First-principles data

amorphous phase of As2Se3, reaction Se-Se + HF → Se-F + H-Se of one molecule with one Se-Se bond, minimum from a search over such bonds / r2SCAN+rVV10 (remark: this method missed its lab check on reaction energies; a learned potential made the glass; the attacked bond doesn't fully break) / reaction energy (from the free gas and the empty glass, negative if favourable): 1.03 eV
the gas-phase abstraction Ni(dmap)2 + OH → Ni(CH3N(CH2)CH2CH(CH3)O)(dmap) + H2O, dmap: 1-dimethylamino-2-propoxide / ωB97X-D3(BJ) / O-H distance (new bond in the second product): 0.96 Å / O-H Mayer bond order (new bond in the second product): 1.00 / Hirshfeld charge on the O in the second product: -0.33 e
the reaction CH3O* → CH3* + O* on Si-terminated Mo5Si3(110) / harmonic transition-state theory on optB88-vdW//rev-vdW-DF2 (remark: the same calculation in rev-vdW-DF2 missed its lab check on barriers) / log10 of the forward rate constant in s⁻¹ (200 °C): 2.0 / log10 of the forward rate constant in s⁻¹ (300 °C): 4.2 / log10 of the forward rate constant in s⁻¹ (400 °C): 5.8 / log10 of the backward rate constant in s⁻¹ (300 °C, per site at unit coverages): -4.4
Ni(111) with 1.2 I per nm² on its terrace, etch step *Ni + *I → NiI(g) (the Ni is an adatom, and takes I from the terrace), 0.83 nm² cell / RPBE//r2SCAN+rVV10 (remark: not checked against measurements; the open-shell product is less sure) / reaction energy (to the separated products): 2.54 eV / desorption energy of the gaseous product: 2.56 eV / desorption energy of the gaseous product (from its lowest adsorbed form found): 2.66 eV
VAl3 (I4/mmm), D022 structure, in tension along [110], other stresses relaxed / r2SCAN / volume change (at 1% tensile strain): 0.8 % / volume change (at 2.5% tensile strain): 1.9 % / volume change (at 5% tensile strain): 3.8 % / volume change (at 7.5% tensile strain): 5.7 % / volume change (at 10% tensile strain): 7.5 % / volume change (at 12.5% tensile strain): 9.3 %
Al(N(CH3)2)3 adsorbed on Al-terminated RuAl(100) precovered with 1.9 Me-amd per nm², 1.61 nm² cell, Me-amd: N,N'-dimethylacetamidinate / r2SCAN+rVV10//rev-vdW-DF2 (remark: the same calculation in rev-vdW-DF2 missed its lab check on clean surfaces) / adsorption energy (negative if bound): -2.83 eV / change in adsorption energy from the clean surface (positive if weaker): 0.29 eV
amorphous ternary oxide containing gallium and zinc in a mole ratio of 2 to 1, O atom (bonded to 2 Ga and 1 Zn at 1.82 to 1.97 Å) (the lower in coupling of 2 such), quenched, defect-free, sample ID 8 / HSE06 on r2SCAN geometries (remark: such values missed their lab check; a learned potential made the glass) / quadrupole coupling C_Q of ¹⁷O: 5.33 MHz
silanol-terminated SiO2 (α-cristobalite, (101) face) with 4.9 single ≡Si–OH sites per nm², surface O atom (bonded to H and Si, and to Ga of the adsorbate; donating an H bond to O; 0.1 Å below the adsorbate-free surface's top heavy atom) beside intact adsorbed GaBr3, coverage = 0.61/nm2 / r2SCAN+rVV10 / bond length O-H: 0.98 Å / bond length O-Si: 1.68 Å / bond length O-Ga (to the adsorbate): 2.01 Å / hydrogen-bond length from H to its acceptor (donated to O): 2.04 Å